First-principles data

| crystal | space group | system | method | result |
|---|---|---|---|---|
| cubic Ru$_{2}$MnAl(111) surface | Fm-3m | outermost layer a half layer of Mn, subsurface Ru | r2SCAN | sphere-integrated magnetisation of the outermost manganese atoms 4.00 μ_B |
| monoclinic U$_{2}$W$_{3}$Si$_{4}$(100) surface | P2$_{1}$/c | outermost layer Si, subsurface U | r2SCAN | sphere-integrated magnetisation of the outermost uranium atoms 2.29 μ_B |
| monoclinic CuMg$_{2}$O$_{3}$(20-1) surface | C2/m | outermost layer O, subsurface Mg | r2SCAN | sphere-integrated magnetisation of the outermost copper atoms 0.57 μ_B |
| trigonal Ba$_{3}$MnNb$_{2}$O$_{9}$ (barium manganese niobate) | P-3m1 | (0001) surface plane, outermost layer a half layer of Mn, subsurface Ba | r²SCAN+U | sphere-integrated magnetisation of the outermost manganese atoms 3.72 μ_B |
| rhombohedral NiFe$_{5}$O$_{8}$(10-11) surface | R-3m | outermost layer a half layer of Fe, subsurface Fe and 4 O | r2SCAN | sphere-integrated magnetisation of the outermost iron atoms 3.11 μ_B; sphere-integrated magnetisation of the outermost nickel atoms 1.58 μ_B |
| cubic CeIr$_{2}$(110) surface | Fd-3m | outermost layer a half layer of Ir, subsurface CeIr | r2SCAN | sphere-integrated magnetisation of the outermost cerium atoms 0.69 μ_B |
| L21 Au$_{2}$MnAl(100) surface | - | outermost layer a half layer of MnAl, subsurface 2 Au | r2SCAN | sphere-integrated magnetisation of the outermost manganese atoms 4.19 μ_B |
| monoclinic YbCuW$_{2}$O$_{8}$(011) surface | P2/c | outermost layer O (out of CuO), subsurface a half layer of O, Cu (out of CuO) and W | r2SCAN | sphere-integrated magnetisation of the outermost ytterbium atoms 0.72 μ_B |